With r²SCAN, we obtain for Al$_{4}$RuSc$_{5}$ (P4/mmm, No. 123) a mean atomic volume of 18.6 Å³/atom.

With r2SCAN+rVV10, we obtain for Tl$_{3}$Ca$_{3}$SeS$_{2}$Cl$_{3}$ (Cm, No. 8) (+2% [100] uniaxial strain) a lowest optical phonon frequency at Γ (imaginary shown as negative) of 41.70 1/cm.

With r²SCAN, we obtain for RbCdP (P63/mmc) a lowest optical phonon frequency at Γ (imaginary shown as negative) of 46.83 1/cm.

Calculations on ZnCd$_{3}$Te$_{3}$S (Pmm2, No. 25) (ε = +2% along [001], all other strain components zero) with GGA-PBEsol (remark: without LO-TO splitting) yield a highest optical phonon frequency at Γ of 248 1/cm.

Calculations on L12 Mn3Ge (Pm-3m) with r²SCAN yield a mean atomic volume of 13.5 Å³/atom.

Calculations on Ni$_{2}$SrAs$_{2}$ (I4/mmm, No. 139) (+3% (100) biaxial strain, out-of-plane dimension fixed) with HSE (remark: without LO-TO splitting) yield a highest optical phonon frequency at Γ of 226 1/cm.

With MACE-MPA-0 (machine-learned potential), we obtain for NbTiHfN$_{3}$ (I4mm, No. 107) a lowest optical phonon frequency at Γ (imaginary shown as negative) of 92.50 1/cm.

With HSE, we obtain for Mo$_{2}$TaN$_{3}$ (Amm2, No. 38) a calculated electronic band gap of 0.00 eV.

Calculations on dinickel boride (I4/mcm, No. 140) with PET-OMAD-S (machine-learned potential) (remark: without LO-TO splitting) yield a highest optical phonon frequency at Γ of 495 1/cm.

With GGA-PBEsol, we obtain for TaPd2 (Immm) a bulk resistivity at room temperature of 13.6 μΩ-cm.

With HSE, we obtain for SnNbTi$_{2}$ (Ama2, No. 40) (at the lattice parameters of Ti$_{2}$VSn) a calculated electronic band gap of 0.00 eV.

Calculations on SrLaPSe (R3m) with r²SCAN yield a total (electronic + ionic) dielectric constant of 18.1.